Compound & Space group & Case & Theory & Remark & Result \\
\hline
lone lithium adatom on suspended monolayer 1H-TaS2 with one oxygen dopant replacing an S atom of the upper face & - & adsorbed from above & rev-vdW-DF2 & - & atoms-in-molecules (AIM) charge on Li 0.91 e; Hirshfeld-partitioned spin magnetization on Li 0.00 Bohr magnetons; net spin moment 0 Bohr magnetons; minimum Li–O distance 1.88 Å; minimum Li–S distance 2.52 Å; minimum Li–Ta distance 3.11 Å \\
hexagonal silicon carbide & #186 & Li_i at the (0001) single Shockley SF (3,1), 4H, Zhdanov sequence towards the Si face, q = +1 & r2SCAN (VASP) & - & Li Bader charge (most energetically favorable site at or next to the fault plane) 0.8 e; minimum Li–C separation for the most stable site at or adjacent to the fault 1.889 Å; Bader charge on Li in the bulk-like region far from the fault 0.8 e; d_min(Li–C) far from the fault 1.889 Å \\
Li/1H-WS2 free-standing monolayer with two adjacent top-face S monovacancies (one Li atom) & - & adsorbed from above & r2SCAN+rVV10 & - & atoms-in-molecules (AIM) charge on Li 0.91 e; Hirshfeld-partitioned spin magnetization on Li 0.01 Bohr magnetons; net spin moment 1 Bohr magnetons; minimum Li–W distance 2.89 Å \\
one Li atom on free-standing pristine monolayer h-BN & - & where it lands & r2SCAN+rVV10 & - & atoms-in-molecules (AIM) charge on Li 0.18 e; Hirshfeld-partitioned spin magnetization on Li 0.75 Bohr magnetons; net spin moment 1 Bohr magnetons; minimum Li–N distance 2.41 Å \\
Li atom dissolved interstitially in amorphous SiO2 & - & charge state q = +1, lowest-energy site per supercell, averaged over supercells & r²SCAN & a learned potential made the glass & atoms-in-molecules (AIM) charge on Li 0.92 e; net spin moment 0 Bohr magnetons \\